DFT results

According to GGA-PBEsol, ZrTiPd2Si4 in P4mm has a calculated VBM–CBM gap of 0.00 eV.
At the HSEsol level, GaAl3N2As2 in Cm (remark: doubtful) shows a calculated VBM–CBM gap of 0.36 eV.
According to B3PW91, CdHg2In3Sb3Te3 in Cm has a calculated VBM–CBM gap of 0.67 eV.
At the HSE level, MgCd2HgTe4 in Pm shows a calculated VBM–CBM gap of 1.28 eV.